Relaxed structures from a DFT study of interstitial O near the interface of Al2O3 on As-terminated In0.5Ga0.5As(001)

They can include metastable forms and reference structures, such as a clean host or a free molecule. Learned potentials proposed many of the starting structures, and made any amorphous part.

A periodic cell (Al58As56Ga24H4In24O82, charge -2), relaxed in r2SCAN:
248
Lattice="11.849 0 0 0 11.7451 0 -0.5169 -0.4714 31.2563" pbc="T T T"
As 0.835 0.708 0.224
As 8.052 2.066 0.235
As 4.166 4.769 0.217
As 8.107 7.739 0.262
As 10.621 4.844 0.439
H 5.269 5.797 0.408
As 0.643 6.512 0.529
As 9.604 9.69 0.628
As 3.378 9.312 0.672
In 5.766 8.745 1.5
In 11.779 2.755 1.571
In 5.727 2.968 1.648
Ga 2.589 11.462 1.585
Ga 8.549 0.009 1.697
Ga 2.627 5.746 1.896
Ga 8.984 5.952 1.878
In 11.676 8.624 1.896
As 4.097 1.306 2.955
As 10.079 1.374 3.117
As 7.38 4.412 3.109
As 4.187 7.213 3.175
As 7.241 10.192 3.159
As 1.427 4.12 3.271
As 1.372 10.14 3.319
As 10.121 7.297 3.522
Ga 2.849 2.721 4.641
Ga 8.68 2.817 4.564
In 5.641 11.669 4.596
In 5.697 5.717 4.676
Ga 2.799 8.643 4.665
Ga 8.623 8.768 4.74
In 11.571 11.624 4.681
In 11.714 5.638 4.751
As 1.424 1.299 6.1
As 7.3 1.358 6.052
As 4.158 4.194 6.138
As 10.013 4.224 6.125
As 1.442 7.181 6.141
As 7.274 7.229 6.131
As 4.122 10.158 6.112
As 10.013 10.177 6.187
Ga 8.645 -0.09 7.577
In 5.75 2.765 7.627
In 11.664 2.775 7.566
Ga 2.778 5.692 7.571
Ga 8.662 5.747 7.565
In 11.647 8.649 7.59
In 5.701 8.697 7.615
Ga 2.753 11.585 7.594
As 10.046 1.328 9.022
As 1.392 4.261 9.028
As 4.114 7.167 9.023
As 10.026 7.188 9.044
As 7.312 10.177 9.047
As 4.127 1.293 9.064
As 7.318 4.29 9.055
As 1.394 10.125 9.054
In 11.64 -0.134 10.51
Ga 2.755 2.79 10.491
Ga 8.705 2.808 10.479
In 5.683 5.729 10.539
In 11.61 5.694 10.512
Ga 2.751 8.612 10.497
Ga 8.668 8.692 10.508
In 5.731 -0.146 10.574
As 1.358 7.162 11.946
As 4.156 10.036 11.943
As 1.377 1.365 11.952
As 7.346 1.39 11.961
As 4.106 4.219 11.989
As 10.059 4.192 11.989
As 7.271 7.23 11.954
As 10.055 10.148 11.964
Ga 2.782 -0.177 13.283
Ga 8.621 5.691 13.334
Ga 8.733 -0.059 13.414
Ga 2.674 5.659 13.425
In -0.198 8.661 13.438
In 5.755 2.811 13.504
In -0.185 2.774 13.561
In 5.723 8.643 13.571
As 9.933 7.166 14.74
As 4.136 1.211 14.767
As 1.409 10.228 14.775
As 7.284 4.383 14.942
As 3.986 7.113 14.886
As 7.372 10.276 14.855
As 10.078 1.292 15.032
As 1.386 4.256 15.044
Ga 8.729 8.739 16.245
In 11.456 5.765 16.328
Ga 2.828 8.843 16.266
In 5.623 -0.202 16.418
Ga 2.776 2.541 16.359
Ga 8.703 2.912 16.361
In -0.145 -0.234 16.543
In 5.536 5.716 16.496
As 0.67 7.946 17.44
As 6.618 7.91 17.539
As 4.582 3.554 17.641
As 2.036 0.606 17.704
H 8.422 0.34 17.774
As 7.319 1.393 17.774
As 10.569 9.47 17.826
As 9.87 4.454 17.899
As 4.684 9.534 17.851
H 0.941 7.624 18.894
Al 3.103 4.014 19.401
Al -0.175 4.065 19.522
O 1.522 4.784 19.653
O 9.776 -0.065 19.822
O -0.013 2.267 19.869
Al 7.175 7.8 19.944
Al 1.48 1.232 19.965
O 7.182 5.885 19.95
Al 7.444 1.83 20.245
Al 9.058 5.659 20.217
O 7.114 9.628 20.151
O 4.639 0.292 20.382
O 2.816 2.468 20.381
Al 10.432 1.36 20.505
O 9.065 2.519 20.548
O 3.944 5.193 20.531
O 10.793 5.218 20.529
O 8.984 7.531 20.453
Al 8.496 10.733 20.455
Al 5.804 10.818 20.701
Al 4.437 1.892 20.84
O 6.003 2.792 20.752
Al 5.638 5.732 20.826
O 7.26 0.193 20.949
Al 2.253 5.866 21.083
O 5.656 7.508 21.092
O 1.037 0.057 21.193
O 2.836 7.569 21.436
O 0.632 6.544 21.626
Al 9.939 8.331 21.761
O -0.203 8.986 21.845
O 8.726 4.924 21.867
O 9.233 9.987 21.91
Al 4.356 8.291 22.036
O 11.165 3.435 22.142
O 4.929 10.013 22.086
Al 9.28 3.278 22.228
O 10.408 1.046 22.325
Al -0.075 5.078 22.274
Al 0.719 10.531 22.313
O 1.901 4.656 22.405
O 6.179 5.126 22.437
Al 1.249 7.99 22.357
O 4.291 2.624 22.545
Al 6.097 3.33 22.512
O 7.7 2.496 22.66
Al 2.658 3.241 23.014
Al 7.819 5.94 22.983
O 9.28 7.229 23.037
O 2.02 9.558 23.009
Al 9.829 11.235 22.997
Al 11.337 2.22 23.433
O 1.296 2.271 23.588
Al 4.889 10.975 23.646
O 11.424 10.917 23.712
O 5.933 0.763 23.792
O 4.172 7.75 23.757
O 8.525 -0.046 24.043
Al 7.545 1.435 24.046
O 9.817 3.029 24.055
O 1.322 7.452 24.073
O 3.59 0.497 24.195
O 11.428 5.274 24.168
O 7.06 7.169 24.213
O 6.022 3.187 24.351
Al 4.658 1.922 24.512
O 8.167 4.971 24.487
O 6.223 10.048 24.483
Al 2.645 8.645 24.553
Al 8.789 7.641 24.698
O 3.265 3.319 24.754
Al 5.424 7.226 24.862
O 3.837 9.976 24.89
Al 9.885 4.638 25.004
O 9.085 9.281 24.97
Al 0.837 6.139 25.144
Al 7.834 10.416 25.105
O -0.299 1.552 25.228
Al 6.63 4.571 25.221
Al -0.204 -0.245 25.355
Al 1.46 2.353 25.394
O 5.145 5.529 25.409
Al 3.019 -0.328 25.705
O 8.01 1.714 25.784
Al 3.631 4.637 25.905
O 2.458 5.879 25.878
O 9.631 6.648 25.897
O 1.296 10.751 25.88
Al 5.382 9.904 26.079
Al 9.803 1.833 26.323
O 4.999 1.889 26.338
O 2.276 8.473 26.329
O 10.241 -0.041 26.44
O 2.454 1.257 26.369
O 0.964 3.653 26.387
O 5.388 8.135 26.393
O 9.891 3.696 26.502
O 7.091 10.423 26.723
Al 6.653 2.209 26.79
O 6.811 3.99 26.85
O 0.329 6.682 26.786
O 4.34 11.054 26.975
Al 10.618 7.44 27.153
O 11.109 9.158 27.219
Al 1.084 9.524 27.298
Al 2.125 6.964 27.396
O 3.546 3.807 27.517
Al 3.551 1.978 27.597
Al 10.549 10.74 27.901
Al 1.081 3.617 28.102
Al 5.168 7.578 28.081
O 9.603 1.997 28.246
O 3.814 6.447 28.18
Al 9.742 3.798 28.268
O 0.391 11.067 28.343
O 7.027 1.786 28.425
Al 6.753 4.784 28.423
O 8.33 8.475 28.393
Al 7.605 10.06 28.394
O 6.544 6.522 28.483
O 1.647 8.354 28.639
O 1.845 2.086 28.7
O 1.683 5.271 28.749
Al 4.656 11.079 28.748
O 11.366 4.118 28.824
O 8.466 4.919 28.814
O 10.354 6.74 28.784
O 4.508 9.016 28.841
O 9.046 11.125 28.777
O 4.465 1.242 28.966
Al 3.577 4.865 28.997
Al 8.413 6.863 29.087
Al 8.432 1.01 29.199
O 6.33 10.873 29.244
O 2.863 10.963 29.243
Al 1.467 0.397 29.341
O 5.513 3.917 29.295
Al -0.062 5.768 29.385
Al 2.9 9.181 29.6
Al 5.793 2.159 29.675
H 9.52 9.401 30.457

A periodic cell (Al58As56Ga24H4In24O82, charge -2), relaxed in r2SCAN:
248
Lattice="11.849 0 0 0 11.7451 0 -0.5169 -0.4714 31.2563" pbc="T T T"
As 7.987 2.149 0.134
As 0.941 0.743 0.247
As 4.208 4.725 0.206
As 10.651 4.812 0.332
As 0.683 6.485 0.336
As 8.116 7.778 0.251
H 5.3 5.755 0.446
As 9.633 9.718 0.622
As 3.461 9.351 0.691
In 11.8 2.768 1.554
In 5.761 2.923 1.61
In 5.789 8.723 1.59
Ga 2.646 11.47 1.645
Ga 8.545 0.028 1.69
Ga 2.601 5.723 1.816
Ga 9.033 5.913 1.819
In 11.75 8.543 1.805
As 4.139 1.303 2.997
As 10.083 1.385 3.098
As 7.4 4.391 3.088
As 4.173 7.156 3.171
As 7.284 10.185 3.193
As 1.434 4.124 3.267
As 1.373 10.093 3.3
As 10.157 7.277 3.467
Ga 2.854 2.709 4.643
Ga 8.686 2.813 4.571
In 5.663 11.644 4.632
In 5.714 5.676 4.666
Ga 2.804 8.607 4.666
Ga 8.665 8.72 4.742
In 11.568 11.585 4.652
In 11.719 5.626 4.753
As 1.429 1.257 6.093
As 7.329 1.33 6.082
As 10.034 4.197 6.146
As 7.293 7.186 6.136
As 4.135 10.114 6.129
As 4.177 4.16 6.153
As 1.458 7.145 6.164
As 10.039 10.137 6.199
In 11.68 2.725 7.582
Ga 2.796 5.646 7.593
Ga 8.671 5.704 7.594
In 11.666 8.609 7.618
In 5.721 8.65 7.633
Ga 2.76 11.543 7.608
Ga 8.668 11.607 7.602
In 5.76 2.725 7.653
As 4.141 1.244 9.097
As 10.071 1.273 9.058
As 1.415 4.203 9.059
As 7.332 4.238 9.098
As 4.14 7.111 9.055
As 10.044 7.142 9.08
As 1.413 10.077 9.091
As 7.335 10.122 9.081
Ga 2.769 2.732 10.54
Ga 8.721 2.744 10.52
In 11.623 5.628 10.542
Ga 2.77 8.546 10.528
In 5.697 5.672 10.592
Ga 8.687 8.636 10.561
In 5.754 11.549 10.608
In 11.654 11.549 10.559
As 1.383 1.307 12.01
As 7.377 1.323 12.024
As 10.081 4.122 12.037
As 1.367 7.091 11.988
As 7.309 7.15 12.018
As 4.186 9.964 11.969
As 10.073 10.089 12.037
As 4.122 4.157 12.058
Ga 2.804 11.489 13.3
Ga 8.658 5.604 13.413
Ga 8.757 -0.119 13.515
Ga 2.665 5.587 13.489
In -0.195 8.567 13.499
In -0.2 2.695 13.636
In 5.794 2.753 13.571
In 5.757 8.582 13.61
As 4.184 1.102 14.777
As 1.431 10.147 14.801
As 4.013 7.045 14.909
As 9.956 7.065 14.856
As 7.407 10.185 14.936
As 1.374 4.16 15.136
As 7.332 4.308 15.056
As 10.089 1.242 15.184
Ga 2.883 8.786 16.274
Ga 2.815 2.397 16.362
Ga 8.752 8.658 16.36
In 5.694 -0.236 16.486
In 5.518 5.643 16.543
In 11.474 5.688 16.479
Ga 8.614 2.783 16.573
In -0.079 11.41 16.609
As 0.754 7.876 17.474
As 4.591 3.445 17.637
As 6.604 7.83 17.628
As 2.159 0.444 17.742
As 10.641 9.363 17.925
As 4.681 9.493 17.877
H 8.381 0.273 17.969
As 7.255 1.306 18.01
As 9.89 4.446 18.202
H 1.08 7.582 18.936
Al 2.954 4.018 19.212
O 1.3 4.729 19.592
O 0.013 1.98 19.706
Al -0.2 3.751 19.806
O 3.623 5.56 19.897
O 9.729 11.317 19.938
Al 1.603 1.139 19.987
Al 8.515 5.525 20.001
O 6.742 5.777 20.089
Al 6.888 7.729 20.095
O 4.624 0.337 20.327
O 9.139 2.292 20.335
O 6.954 9.524 20.287
Al 10.446 1.058 20.351
O 2.821 2.558 20.353
O 8.768 7.27 20.476
Al 7.47 1.763 20.7
Al 2.112 5.99 20.72
Al 8.403 10.527 20.682
Al 5.685 10.793 20.73
Al 4.44 1.92 20.877
O 6.023 2.811 20.886
Al 5.12 5.76 20.861
O 7.198 0.044 21.122
O 5.3 7.512 21.149
O 1.153 0.055 21.291
O 2.441 7.617 21.373
O 8.941 4.686 21.521
O 11.318 3.821 21.573
Al 10.063 7.93 21.655
O -0.2 6.631 21.78
O -0.266 9.046 21.759
Al 9.559 2.984 22.011
O 9.132 9.558 21.975
O 10.625 1.293 22.091
O 4.448 4.714 22.132
Al 4.006 8.355 22.054
O 4.683 10.042 22.064
O 1.896 5.138 22.267
Al 0.637 10.512 22.304
Al 0.973 7.933 22.434
O 7.93 2.295 22.516
Al 5.867 3.627 22.531
O 4.253 2.39 22.609
Al 0.151 5.093 22.628
Al 2.986 3.77 22.804
O 6.687 5.201 22.917
Al 8.363 5.606 22.865
O 1.908 9.498 23.041
Al -0.138 2.139 23.149
O 9.276 7.094 23.099
O 1.425 2.933 23.274
Al 9.633 10.318 23.454
Al 4.738 10.954 23.637
O 10.279 3.08 23.742
O 11.304 10.764 23.741
O 5.918 0.628 23.846
O 4.001 7.779 23.767
Al 7.531 1.33 23.922
O 8.453 -0.222 23.996
O 3.524 0.508 24.182
O 1.114 7.462 24.17
O 6.153 3.156 24.28
Al 4.66 1.926 24.386
O -0.289 5.251 24.396
O 6.025 9.84 24.409
O 8.586 4.953 24.507
Al 2.506 8.664 24.59
O 0.347 1.369 24.67
O 3.314 3.472 24.665
O 8.963 9.224 24.724
Al 6.721 4.953 24.841
O 7.057 6.974 24.83
Al 8.774 7.451 24.797
Al 5.309 7.272 24.886
O 3.702 10.006 24.937
Al 10.142 4.31 24.984
Al 7.595 10.294 24.978
Al 1.684 2.518 25.131
Al -0.064 -0.17 25.241
O 5.011 5.565 25.251
Al 0.717 6.294 25.468
Al 2.988 -0.223 25.721
O 7.988 1.694 25.682
Al 3.594 4.742 25.869
O 1.327 10.791 25.933
O 2.384 5.971 26.034
O 9.843 6.944 26.038
Al 5.214 9.864 26.062
O 4.985 1.984 26.22
O 2.5 1.389 26.31
O 0.987 3.626 26.29
O 2.136 8.472 26.346
O 10.495 0.245 26.414
O 5.119 8.145 26.431
Al 6.612 2.518 26.495
O 9.928 3.487 26.517
Al 9.534 1.753 26.584
O 6.843 4.277 26.558
O 7.024 10.219 26.623
O 4.361 11.142 26.96
O 0.305 6.752 27.262
O 11.163 9.373 27.325
Al 1.145 9.635 27.374
Al 3.609 2.084 27.499
O 3.585 3.899 27.46
Al 2.209 7.078 27.547
Al 10.411 7.764 27.451
Al 10.732 11.012 27.932
Al 1.148 3.629 28.013
Al 5.205 7.685 28.138
O 6.968 2.105 28.2
Al 6.786 4.945 28.174
O 8.596 8.465 28.236
Al 7.771 10.027 28.211
Al 9.73 3.748 28.344
O 3.853 6.582 28.34
O 9.435 1.954 28.387
O 6.637 6.688 28.421
O 0.564 11.22 28.403
O 9.1 11.173 28.578
O 1.943 2.165 28.693
O -0.456 4.172 28.668
O 8.465 4.957 28.712
O 1.786 5.232 28.747
O 1.861 8.572 28.705
Al 4.818 11.296 28.692
O 4.556 1.407 28.887
O 4.771 9.228 28.903
Al 3.651 4.904 28.986
Al 0.009 5.874 29.038
O 10.298 6.813 28.967
O 6.638 11.209 28.993
Al 8.018 0.869 29.07
O 5.514 4.19 29.148
Al 8.445 6.865 29.122
O 3.079 11.138 29.338
Al 1.64 0.527 29.41
Al 5.816 2.454 29.536
Al 3.121 9.373 29.67
H 9.508 9.471 30.44

A periodic cell (Al58As56Ga24H4In24O82, charge -1, net moment 1 μB), relaxed in r2SCAN:
248
Lattice="11.849 0 0 0 11.7451 0 -0.5169 -0.4714 31.2563" pbc="T T T"
As 7.981 2.144 0.117
As 4.196 4.715 0.192
As 0.936 0.751 0.261
As 10.655 4.834 0.333
As 0.683 6.506 0.311
As 8.154 7.761 0.258
H 5.269 5.769 0.42
As 9.634 9.731 0.611
As 3.967 9.917 0.733
In 11.797 2.797 1.557
In 5.786 2.961 1.591
Ga 8.556 0.052 1.677
In 5.98 8.635 1.723
Ga 2.571 5.699 1.778
Ga 9.065 5.923 1.846
In 11.733 8.552 1.794
Ga 2.613 11.681 1.786
As 4.186 1.402 3.069
As 10.086 1.414 3.089
As 7.414 4.423 3.078
As 4.117 7.207 3.1
As 1.432 4.146 3.278
As 1.4 10.097 3.263
As 7.357 10.234 3.256
As 10.178 7.305 3.486
Ga 8.698 2.843 4.58
In 5.731 5.745 4.624
In 11.595 11.621 4.631
Ga 2.871 2.783 4.688
Ga 2.819 8.655 4.681
In 5.684 11.669 4.667
In 11.733 5.656 4.773
Ga 8.718 8.762 4.789
As 1.447 1.289 6.086
As 7.35 1.368 6.09
As 4.205 4.247 6.147
As 10.046 4.223 6.15
As 7.305 7.227 6.128
As 4.15 10.141 6.139
As 1.48 7.181 6.163
As 10.096 10.183 6.214
Ga 8.696 -0.101 7.612
In 11.693 2.748 7.59
Ga 2.815 5.696 7.612
Ga 8.677 5.729 7.596
In 11.697 8.641 7.642
Ga 2.77 11.577 7.618
In 5.776 2.777 7.651
In 5.739 8.677 7.65
As 4.157 1.285 9.083
As 10.088 1.304 9.068
As 1.43 4.235 9.05
As 7.346 4.272 9.105
As 4.158 7.146 9.07
As 10.055 7.169 9.071
As 1.436 10.112 9.105
As 7.358 10.155 9.077
Ga 2.781 2.763 10.541
Ga 8.732 2.772 10.53
In 11.633 5.653 10.542
Ga 2.787 8.578 10.546
In 5.709 5.698 10.609
Ga 8.702 8.661 10.565
In 5.769 11.583 10.603
In 11.665 11.574 10.574
As 1.397 1.337 12.01
As 7.388 1.348 12.025
As 10.094 4.149 12.039
As 1.377 7.116 11.986
As 7.326 7.177 12.02
As 4.206 9.995 11.97
As 10.084 10.109 12.041
As 4.132 4.178 12.06
Ga 2.815 11.513 13.3
Ga 8.668 5.625 13.421
Ga 8.764 -0.102 13.52
Ga 2.671 5.607 13.49
In -0.187 8.582 13.507
In -0.191 2.717 13.64
In 5.801 2.77 13.577
In 5.771 8.604 13.616
As 4.189 1.119 14.779
As 1.443 10.165 14.796
As 4.023 7.063 14.903
As 9.965 7.081 14.863
As 7.417 10.203 14.942
As 1.382 4.18 15.136
As 7.338 4.325 15.056
As 10.098 1.258 15.181
Ga 2.888 8.798 16.273
Ga 2.818 2.411 16.363
Ga 8.759 8.673 16.369
In 5.691 -0.227 16.487
In 5.517 5.653 16.546
In 11.48 5.697 16.488
Ga 8.619 2.795 16.571
In -0.073 11.421 16.606
As 0.766 7.885 17.471
As 4.592 3.453 17.639
As 6.608 7.835 17.629
As 2.164 0.454 17.739
As 10.654 9.374 17.928
As 4.687 9.499 17.878
H 8.382 0.278 17.957
As 7.256 1.312 18
As 9.892 4.441 18.198
H 1.103 7.602 18.932
Al 2.946 4.007 19.216
O 1.289 4.713 19.597
O 0.002 1.957 19.705
Al -0.208 3.728 19.804
O 3.611 5.547 19.907
O 9.708 11.297 19.928
Al 1.596 1.123 19.99
Al 8.506 5.508 19.995
O 6.733 5.761 20.088
Al 6.877 7.709 20.098
O 4.605 0.317 20.321
Al 10.43 1.034 20.345
O 9.127 2.273 20.33
O 6.938 9.503 20.295
O 2.811 2.548 20.361
O 8.761 7.251 20.474
Al 7.453 1.744 20.674
Al 2.099 5.974 20.728
Al 8.385 10.51 20.681
Al 5.665 10.771 20.723
Al 4.43 1.901 20.871
O 6.009 2.793 20.872
Al 5.113 5.735 20.867
O 7.179 0.029 21.113
O 5.291 7.488 21.159
O 1.146 0.038 21.295
O 2.428 7.598 21.386
O 8.934 4.666 21.514
O 11.309 3.791 21.573
Al 10.054 7.912 21.65
O -0.203 6.609 21.785
O -0.276 9.024 21.765
Al 9.54 2.96 22.004
O 9.121 9.538 21.97
O 10.605 1.264 22.086
O 4.444 4.681 22.134
Al 3.994 8.332 22.058
O 4.664 10.022 22.062
O 1.889 5.114 22.273
Al 0.63 10.491 22.304
Al 0.961 7.914 22.447
O 7.9 2.285 22.509
Al 5.87 3.593 22.529
O 4.253 2.358 22.608
Al 0.143 5.067 22.62
Al 2.979 3.739 22.791
O 6.678 5.174 22.915
Al 8.353 5.586 22.855
Al -0.151 2.112 23.136
O 9.267 7.074 23.095
O 1.892 9.478 23.058
O 1.418 2.899 23.266
Al 9.626 10.293 23.449
Al 4.721 10.93 23.632
O 10.261 3.049 23.735
O 11.295 10.741 23.741
O 3.983 7.759 23.775
O 5.905 0.6 23.854
Al 7.521 1.299 23.907
O 8.441 -0.248 23.984
O 3.507 0.483 24.185
O 1.098 7.449 24.194
O 6.141 3.133 24.293
Al 4.644 1.9 24.381
O -0.3 5.223 24.389
O 6.008 9.809 24.404
O 8.577 4.937 24.501
Al 2.492 8.642 24.607
O 0.329 1.349 24.669
O 3.301 3.444 24.661
O 8.952 9.202 24.723
Al 6.71 4.938 24.833
O 7.045 6.953 24.826
Al 8.762 7.428 24.789
Al 5.299 7.254 24.88
O 3.687 9.983 24.945
Al 10.128 4.284 24.967
Al 7.58 10.269 24.964
Al 1.67 2.494 25.121
Al -0.073 -0.194 25.236
O 5 5.547 25.253
Al 0.704 6.256 25.464
Al 2.971 -0.247 25.723
O 7.981 1.669 25.667
Al 3.582 4.719 25.855
O 2.373 5.949 26.036
O 9.823 6.92 26.039
O 1.309 10.765 25.95
Al 5.202 9.844 26.056
O 4.967 1.956 26.219
O 2.478 1.365 26.312
O 0.977 3.609 26.281
O 10.484 0.218 26.409
O 5.115 8.125 26.431
O 2.143 8.457 26.388
Al 6.598 2.502 26.456
O 9.921 3.464 26.502
Al 9.525 1.73 26.562
O 6.836 4.259 26.552
O 7.01 10.206 26.614
O 4.348 11.115 26.966
O 0.289 6.728 27.261
O 11.15 9.348 27.334
Al 10.395 7.744 27.442
Al 1.127 9.609 27.392
Al 3.598 2.063 27.485
O 3.572 3.876 27.451
Al 2.193 7.034 27.554
Al 10.711 10.99 27.923
Al 1.131 3.608 28.002
Al 5.197 7.651 28.127
O 6.947 2.08 28.175
Al 6.775 4.913 28.167
O 8.573 8.447 28.235
Al 7.753 10.009 28.2
Al 9.716 3.726 28.314
O 9.419 1.934 28.371
O 3.841 6.558 28.35
O 6.627 6.657 28.427
O 0.535 11.195 28.427
O 9.082 11.153 28.574
O 1.923 2.148 28.693
O -0.473 4.151 28.663
O 8.453 4.929 28.71
O 1.771 5.215 28.736
Al 4.805 11.284 28.686
O 1.827 8.527 28.758
O 4.531 1.384 28.889
O 4.751 9.182 28.911
Al 8.003 0.853 29.043
Al 3.64 4.875 28.972
Al -0.012 5.855 29.014
O 10.278 6.793 28.96
O 6.618 11.187 28.991
O 5.5 4.164 29.144
Al 8.429 6.839 29.095
O 3.051 11.106 29.322
Al 1.621 0.515 29.402
Al 5.804 2.429 29.51
Al 3.107 9.344 29.64
H 9.5 9.463 30.424

A periodic cell (Al58As56Ga24H4In24O82, charge -2), relaxed in HSE06:
248
Lattice="11.849 0 0 0 11.7451 0 -0.5169 -0.4714 31.2563" pbc="T T T"
As 7.994 2.149 0.136
As 0.938 0.744 0.245
As 4.224 4.733 0.206
As 10.661 4.814 0.325
As 0.677 6.488 0.331
As 8.119 7.784 0.263
H 5.309 5.77 0.446
As 9.63 9.712 0.63
As 3.452 9.339 0.691
In 11.808 2.773 1.55
In 5.761 2.927 1.602
In 5.788 8.735 1.583
Ga 2.653 11.477 1.636
Ga 8.549 0.033 1.686
Ga 2.604 5.733 1.805
Ga 9.037 5.91 1.814
In 11.75 8.545 1.8
As 4.148 1.309 2.991
As 10.091 1.391 3.091
As 7.399 4.39 3.079
As 4.18 7.164 3.159
As 7.281 10.193 3.183
As 1.432 4.135 3.259
As 1.373 10.098 3.287
As 10.163 7.278 3.46
Ga 2.855 2.716 4.636
Ga 8.691 2.817 4.566
In 5.667 11.649 4.628
In 11.574 11.589 4.643
In 11.722 5.633 4.748
In 5.718 5.684 4.654
Ga 2.807 8.614 4.657
Ga 8.666 8.726 4.732
As 1.425 1.265 6.086
As 7.328 1.337 6.076
As 4.184 4.171 6.143
As 10.041 4.205 6.141
As 7.291 7.192 6.127
As 4.14 10.123 6.122
As 1.456 7.154 6.158
As 10.046 10.145 6.189
In 5.761 2.735 7.644
In 11.682 2.733 7.577
Ga 2.798 5.655 7.588
Ga 8.674 5.713 7.589
In 11.667 8.619 7.611
In 5.723 8.658 7.624
Ga 2.762 11.553 7.604
Ga 8.671 11.614 7.597
As 4.146 7.122 9.05
As 4.147 1.256 9.091
As 10.077 1.282 9.053
As 1.412 4.212 9.053
As 7.329 4.246 9.092
As 10.05 7.153 9.075
As 1.409 10.086 9.086
As 7.333 10.128 9.075
Ga 2.772 2.744 10.538
Ga 8.72 2.752 10.516
In 11.626 5.639 10.535
Ga 2.771 8.557 10.525
In 5.698 5.681 10.587
Ga 8.689 8.644 10.558
In 5.757 11.558 10.598
In 11.655 11.558 10.556
As 1.379 1.319 12.007
As 7.373 1.33 12.02
As 10.085 4.135 12.031
As 1.365 7.101 11.986
As 7.305 7.159 12.015
As 4.193 9.977 11.963
As 10.078 10.098 12.036
As 4.129 4.169 12.056
Ga 2.808 11.503 13.295
Ga 8.655 5.611 13.411
Ga 8.755 -0.111 13.513
Ga 2.667 5.598 13.489
In -0.194 8.575 13.497
In -0.202 2.708 13.629
In 5.794 2.761 13.567
In 5.756 8.592 13.604
As 4.186 1.116 14.78
As 1.432 10.155 14.793
As 4.018 7.063 14.909
As 9.959 7.073 14.853
As 7.396 10.193 14.934
As 1.365 4.174 15.132
As 7.327 4.315 15.057
As 10.092 1.256 15.177
Ga 2.881 8.803 16.277
Ga 2.806 2.414 16.357
Ga 8.75 8.668 16.351
In 5.692 -0.222 16.485
In 5.513 5.653 16.539
In 11.471 5.701 16.482
Ga 8.615 2.792 16.577
In -0.075 11.425 16.586
As 0.74 7.897 17.457
As 4.599 3.448 17.629
As 6.596 7.841 17.625
As 2.16 0.445 17.727
As 10.644 9.386 17.897
As 4.694 9.503 17.873
H 8.383 0.279 17.968
As 7.255 1.31 18.011
As 9.904 4.445 18.208
H 1.066 7.61 18.917
Al 2.965 4 19.222
O 1.315 4.719 19.608
O 0.014 1.975 19.713
Al -0.188 3.744 19.82
O 3.638 5.54 19.911
Al 1.599 1.121 19.982
Al 8.525 5.527 20.008
O 9.727 11.319 19.952
O 6.752 5.779 20.098
Al 6.888 7.723 20.095
O 4.626 0.322 20.344
O 9.137 2.29 20.341
O 6.957 9.517 20.298
Al 10.446 1.057 20.364
O 2.827 2.537 20.354
O 8.776 7.268 20.477
Al 7.471 1.752 20.708
Al 2.134 5.966 20.739
Al 8.405 10.522 20.689
Al 5.688 10.782 20.74
Al 4.441 1.905 20.887
O 6.022 2.795 20.898
Al 5.134 5.747 20.874
O 7.198 0.034 21.124
O 5.3 7.5 21.155
O 1.135 0.032 21.277
O 2.444 7.601 21.376
O 8.946 4.682 21.526
O 11.33 3.816 21.585
Al 10.059 7.921 21.667
O -0.204 6.623 21.796
O -0.271 9.03 21.769
Al 9.558 2.979 22.015
O 9.136 9.554 21.98
O 10.626 1.306 22.099
O 4.453 4.7 22.14
Al 4.008 8.344 22.059
O 4.687 10.029 22.073
O 1.901 5.127 22.283
Al 0.626 10.498 22.302
Al 0.973 7.92 22.433
O 7.931 2.282 22.524
Al 5.865 3.607 22.543
O 4.256 2.381 22.619
Al 0.155 5.092 22.642
Al 2.993 3.761 22.817
O 6.689 5.178 22.922
Al 8.36 5.593 22.87
O 1.9 9.486 23.038
O 9.262 7.086 23.1
Al -0.139 2.157 23.151
O 1.433 2.926 23.282
Al 9.627 10.305 23.465
Al 4.738 10.94 23.646
O 10.276 3.095 23.741
O 11.297 10.762 23.744
O 4 7.774 23.771
O 5.918 0.616 23.856
Al 7.529 1.318 23.929
O 8.447 -0.237 24.009
O 3.531 0.493 24.186
O 1.123 7.446 24.165
O 6.157 3.141 24.291
Al 4.661 1.912 24.396
O -0.285 5.25 24.412
O 6.015 9.83 24.422
O 8.587 4.966 24.52
Al 2.501 8.655 24.585
O 0.34 1.376 24.67
O 3.316 3.465 24.669
O 8.947 9.208 24.722
Al 6.715 4.951 24.844
O 7.044 6.961 24.828
Al 8.764 7.433 24.799
Al 5.3 7.262 24.893
O 3.693 9.994 24.943
Al 10.141 4.313 24.991
Al 7.585 10.28 24.983
Al 1.686 2.513 25.133
Al -0.065 -0.165 25.239
O 5.003 5.556 25.253
Al 0.725 6.296 25.475
Al 2.987 -0.231 25.722
O 7.989 1.689 25.684
Al 3.587 4.733 25.875
O 1.321 10.793 25.935
O 2.387 5.971 26.045
O 9.84 6.954 26.042
Al 5.207 9.851 26.07
O 4.983 1.979 26.224
O 2.503 1.382 26.304
O 1.004 3.622 26.293
O 2.109 8.466 26.335
O 10.499 0.25 26.418
O 5.111 8.134 26.437
Al 6.609 2.518 26.486
O 9.927 3.483 26.518
Al 9.53 1.753 26.589
O 6.838 4.276 26.559
O 7.017 10.202 26.628
O 4.358 11.133 26.96
O 0.307 6.747 27.27
O 11.156 9.371 27.332
Al 1.135 9.632 27.371
Al 3.606 2.078 27.498
O 3.584 3.892 27.464
Al 2.208 7.084 27.545
Al 10.402 7.765 27.457
Al 10.73 11.012 27.93
Al 1.155 3.623 28.013
Al 5.2 7.676 28.145
O 6.965 2.103 28.194
Al 6.785 4.939 28.177
O 8.592 8.464 28.25
Al 7.77 10.025 28.212
Al 9.728 3.747 28.346
O 3.844 6.579 28.348
O 9.429 1.955 28.388
O 6.632 6.681 28.43
O 0.561 11.211 28.406
O 9.097 11.174 28.57
O 1.945 2.154 28.687
O -0.455 4.164 28.661
O 8.461 4.954 28.712
O 1.871 8.578 28.693
Al 4.818 11.293 28.687
O 1.784 5.216 28.758
O 4.555 1.401 28.884
O 4.774 9.222 28.904
Al 3.643 4.899 28.986
Al 0.006 5.865 29.031
O 10.293 6.805 28.963
O 6.637 11.208 28.99
Al 8.012 0.867 29.064
O 5.514 4.183 29.148
Al 8.441 6.862 29.127
O 3.085 11.135 29.342
Al 1.641 0.519 29.408
Al 5.813 2.449 29.526
Al 3.124 9.372 29.668
H 9.495 9.47 30.447
